[GGA-PBEsol] LuCrO3 (Pnma), at 9 gigapascals (remark: not the ground state): maximum atom-resolved spin moment = 2.268 μ_B; vs experiment: LuCrO3 (Pnma) at ambient pressure: ordered moment = 2.51 μB (for Cr, 4.2 K)